Calculated properties

AsNa2PS4 (P1, No. 1); PET-MAD-S 1.6 (machine-learned potential); average volume per atom 23 Å³ per atom